Q: What does HSE06-D3(BJ)//r²SCAN+rVV10 give for the reaction Fe(CO)5 → Fe(CO)4* + CO (neutral ligand's displacement) on hydroxylated α-cristobalite SiO₂(101) with 4.9 single silanols per nm² (1.63 nm² cell) (remark: not checked against measurements)?
A: The adsorption energy before reaction (negative if bound) is -0.58 eV, the energy change on going from the separated reactants to the separated products is 0.85 eV, the energy of the adsorbed products relative to the separated reactants, before desorption is 0.58 eV and the energy of desorption of the gaseous product is 0.27 eV.

Task: estimate the rev-vdW-DF2//r²SCAN+rVV10 result for the reaction P(SiH3)3(g) + Cl* → P(SiH3)2* + SiH3Cl(g) (exchange with a surface group; the two bonds swap partners) at a surface Si atom on chlorine-covered Si(001) with a (2×1) reconstruction (2.36 nm² cell) (remark: not checked against measurements).
Answer: reactant adsorption energy (negative if bound) -0.35 eV, final-state energy with the by-product desorbed, referenced to the isolated reactants -0.06 eV and reaction energy ΔEr before product desorption, referenced to the separated reactants 0.21 eV

Q: What does rev-vdW-DF2//r²SCAN+rVV10 give for the reaction N-H* + Mn(EtCp)2 → N-Mn(EtCp)* + EtCpH (first ligand exchange) on β-Si₃N₄(0001) surface with 6.0 NH₂/nm² and 6.0 NH/nm² (1.50 nm² cell) (remark: not checked against measurements; the gas's spin state is unsure)?
A: The adsorption energy before reaction (negative if bound) is -1.87 eV, the energy change on going from the separated reactants to the separated products is 0.23 eV, the E_rxn at the most stable site found (separated products vs. separated reactants) is -0.24 eV and the energy of the adsorbed products relative to the separated reactants, before desorption is 0.03 eV.

Q: What does HSE06-D3(BJ)//r²SCAN+rVV10 with a ωB97M-V cluster correction give for the reaction PCl3(g) → PCl2* + Cl* (dissociative adsorption) at the two atoms of one dimer (bare Ge and bare Ge) on otherwise H-terminated Ge(001)-(2×1) (2.56 nm² cell) (remark: not checked against measurements)?
A: The adsorption energy before reaction (negative if bound) is -0.90 eV and the reaction energy with the separated reactants as the zero of energy, to the product is -2.49 eV.

Q: What does HSE06-D3(BJ)//r²SCAN+rVV10 give for the reaction O-H* + SbCl3 → O-SbCl2* + HCl (first ligand exchange) on (0001)-oriented α-Al₂O₃ with a hydroxylated surface, 15.3 bridge-bonded OH per nm² (1.37 nm² cell) (remark: not checked against measurements)?
A: The adsorption energy before reaction (negative if bound) is -1.17 eV, the energy change on going from the separated reactants to the separated products is -0.39 eV, the E_rxn at the most stable site found (separated products vs. separated reactants) is -0.67 eV, the energy of the adsorbed products relative to the separated reactants, before desorption is -0.83 eV and the energy of desorption of the gaseous product is 0.44 eV.